First-principles data

TcPt<sub>3</sub>O<sub>6</sub> (Cmmm)
functional: HSE06
lowest optical phonon frequency at Γ (imaginary shown as negative): 142.2 cm⁻¹

Pb<sub>2</sub>AlTaO<sub>6</sub> (Fm-3m)
functional: PBEsol
lowest optical phonon frequency at Γ (imaginary shown as negative): 23.27 cm⁻¹
relative permittivity ε<sub>r</sub> (electronic contribution, averaged over directions): 6.582
energy at which optical absorption first reaches 10 per micrometre: 3.725 eV
optical reflectance for 589 nm light: 23.01 %
refractive index at 589 nm: 2.844
extinction coefficient κ (λ = 589 nm): 0.000

Rh2NiCuAl4 (Amm2)
functional: PET-OMat-S (machine-learned potential)
lowest optical phonon frequency at Γ (imaginary shown as negative): 93.07 cm⁻¹

Al<sub>5</sub>Pt<sub>4</sub>Mn (P4/mmm)
functional: PBEsol
lowest optical phonon frequency at Γ (imaginary shown as negative): 41.89 cm⁻¹